Computed values

scalar-relativistic ωB97M-V run on pair of neutral Ru and Sb atoms in vacuum, energy: CM frame, scattering: classical, potential: repulsive part, state: lowest found (remark: not checked against measurements) finished: transport cross section at 100 eV = 5.35 Å², transport cross section at 300 eV = 3.45 Å², transport cross section at 1000 eV = 1.92 Å², transport cross section at 3000 eV = 1.05 Å²
scalar-relativistic PBE0 run on an isolated pair of neutral He and Cu atoms, lowest electronic state found, classical scattering by the repulsive part of the potential, by centre-of-mass energy (remark: not checked against measurements) finished: transport cross section at 100 eV = 1.15 Å², transport cross section at 300 eV = 0.558 Å², transport cross section at 1000 eV = 0.224 Å², transport cross section at 3000 eV = 0.0810 Å²
scalar-relativistic ωB97M-V run on pair of neutral N and Te atoms in vacuum, energy: CM frame, scattering: classical, potential: repulsive part, state: lowest found (remark: not checked against measurements) finished: transport cross section at 100 eV = 3.11 Å², transport cross section at 300 eV = 1.79 Å², transport cross section at 1000 eV = 0.858 Å², transport cross section at 3000 eV = 0.380 Å²
scalar-relativistic ωB97M-V run on an isolated pair of neutral Cl and Tc atoms, lowest electronic state found, classical scattering by the repulsive part of the potential, by centre-of-mass energy (remark: not checked against measurements) finished: transport cross section at 100 eV = 3.82 Å², transport cross section at 300 eV = 2.38 Å², transport cross section at 1000 eV = 1.23 Å², transport cross section at 3000 eV = 0.594 Å²
scalar-relativistic LDA run on pair of neutral Co and Hg atoms in vacuum, energy: CM frame, scattering: classical, potential: repulsive part, state: lowest found (remark: not checked against measurements) finished: transport cross section at 100 eV = 4.54 Å², transport cross section at 300 eV = 2.88 Å², transport cross section at 1000 eV = 1.63 Å², transport cross section at 3000 eV = 0.911 Å²
scalar-relativistic r²SCAN run on pair of neutral Xe and Pt atoms in vacuum, energy: CM frame, scattering: classical, potential: repulsive part, state: lowest found (remark: not checked against measurements) finished: transport cross section at 100 eV = 5.76 Å², transport cross section at 300 eV = 3.86 Å², transport cross section at 1000 eV = 2.26 Å², transport cross section at 3000 eV = 1.27 Å²
scalar-relativistic MP2 run on an isolated pair of neutral Sb and I atoms, lowest electronic state found, classical scattering by the repulsive part of the potential, by centre-of-mass energy (remark: not checked against measurements) finished: transport cross section at 100 eV = 5.97 Å², transport cross section at 300 eV = 3.79 Å²
scalar-relativistic PBE0 run on an isolated pair of neutral Si and Tl atoms, lowest electronic state found, classical scattering by the repulsive part of the potential, by centre-of-mass energy (remark: not checked against measurements) finished: transport cross section at 100 eV = 4.17 Å², transport cross section at 300 eV = 2.59 Å², transport cross section at 1000 eV = 1.37 Å², transport cross section at 3000 eV = 0.688 Å²
scalar-relativistic r²SCAN run on pair of neutral S and Rh atoms in vacuum, energy: CM frame, scattering: classical, potential: repulsive part, state: lowest found (remark: not checked against measurements) finished: transport cross section at 100 eV = 3.60 Å², transport cross section at 300 eV = 2.31 Å², transport cross section at 1000 eV = 1.21 Å², transport cross section at 3000 eV = 0.588 Å²
scalar-relativistic LDA run on pair of neutral Xe and Lu atoms in vacuum, energy: CM frame, scattering: classical, potential: repulsive part, state: lowest found (remark: not checked against measurements) finished: transport cross section at 100 eV = 5.90 Å², transport cross section at 300 eV = 3.69 Å², transport cross section at 1000 eV = 2.07 Å², transport cross section at 3000 eV = 1.17 Å²
scalar-relativistic LDA run on pair of neutral Sc and Pd atoms in vacuum, energy: CM frame, scattering: classical, potential: repulsive part, state: lowest found (remark: not checked against measurements) finished: transport cross section at 100 eV = 3.75 Å², transport cross section at 300 eV = 2.40 Å², transport cross section at 1000 eV = 1.35 Å², transport cross section at 3000 eV = 0.686 Å²
scalar-relativistic CCSD(T) run on isolated neutral Be–Be diatomic system, energy: CM frame, scattering: classical, potential: repulsive part, state: lowest found (remark: not checked against measurements) finished: transport cross section at 100 eV = 0.822 Å², transport cross section at 300 eV = 0.328 Å², transport cross section at 1000 eV = 0.0942 Å², transport cross section at 3000 eV = 0.0229 Å²
scalar-relativistic ωB97M-V run on an isolated pair of neutral Lu and W atoms, lowest electronic state found, classical scattering by the repulsive part of the potential, by centre-of-mass energy (remark: not checked against measurements) finished: transport cross section at 100 eV = 5.00 Å², transport cross section at 300 eV = 3.39 Å², transport cross section at 1000 eV = 2.07 Å², transport cross section at 3000 eV = 1.24 Å²